Calculated properties

Within DFT (PBEsol), tetragonal ZrVSi2 [P4/mmm] is found to have a B0 of 126 GPa.
half-Heusler YNiSb was studied in DFT (PBEsol), where its B0 equals 101 GPa.
cubic ordered RbI0.25Cl0.75 [Pm-3m] was studied in DFT (PBEsol), where its B0 equals 14 GPa.
Within DFT (PBEsol), GaAl2P2Sb [Cm] is found to have a B0 of 72 GPa.
Within DFT (PBEsol), tetragonal In2AlP3 [I-4m2] is found to have a B0 of 73 GPa.
orthorhombic ZrScCo4Si4 [Cmmm] was studied in DFT (PBEsol), where its B0 equals 186 GPa.
Zr [Fm-3m] was studied in PET-MAD-S 1.6 (machine-learned potential), where its B0 equals 73 GPa. Experimentally, Zr (P63/mmc) has a bulk modulus of 94.9 GPa (298 K).
Within DFT (PBEsol), wurtzite magnesium monosulfide is found to have a B0 of 58 GPa. As measured, MgS (Fm-3m) has a bulk modulus of 78.9 GPa.
Within DFT (PBEsol), cubic perovskite potassium magnesium hydride (ε_[111] = -0.75%, uniaxial) is found to have a B0 of 38 GPa.
Within MACE-MPA-0 (machine-learned potential), Li2CaPbO4 [I-42m] is found to have a B0 of 63 GPa.
Within DFT (PBEsol), tetragonal Nb2VCN2 [I4mm] is found to have a B0 of 318 GPa.
Within DFT (r2SCAN), cubic RuPtAgTi [F-43m] is found to have a B0 of 205 GPa.
Within DFT (PBEsol), YAlGe [I41md] is found to have a B0 of 86 GPa.
Within DFT (PBEsol), aluminium arsenide (ε_[111] = +1%, uniaxial) is found to have a B0 of 70 GPa. When unstrained AlAs (F-43m) is measured, the bulk modulus is 77.2 GPa.
Within DFT (PBEsol), rhombohedral TaVC2 [R3m] is found to have a B0 of 221 GPa.
Within DFT (PBEsol), tetragonal ordered Ga0.5Al0.5N [P4/mmm] (+2.4% (001) biaxial strain) is found to have a B0 of 218 GPa.
Within DFT (PBEsol), monoclinic FeSeS [P2/m] (periodic 1/1 multilayer) is found to have a B0 of 149 GPa.
Within PET-OMAD-S (machine-learned potential), germanium (at p = 1.5 GPa) is found to have a B0 of 71 GPa. When Ge (diamond structure, Fd-3m) at ambient pressure is measured, the bulk modulus is 77 GPa (single crystal).
Within DFT (PBEsol), rock-salt strontium monoselenide is found to have a B0 of 45 GPa. Experiment gives SrSe (Fm-3m) a bulk modulus of 45 GPa.
Within DFT (PBEsol), gallium monophosphide (+1.5% (001) biaxial strain) is found to have a B0 of 79 GPa. When unstrained GaP (cubic, F-43m) is measured, the bulk modulus is 89 GPa.
rhombohedral Ba2CuO2Cl [R-3m] was studied in DFT (PBEsol), where its B0 equals 48 GPa.
L12 Pt3Sn (at p = 3 GPa) was studied in DFT (PBEsol), where its B0 equals 247 GPa.
Within DFT (PBEsol), rhombohedral WVN [R3m] is found to have a B0 of 316 GPa.
LiAgGe [P63/mmc] was studied in DFT (PBEsol), where its B0 equals 69 GPa.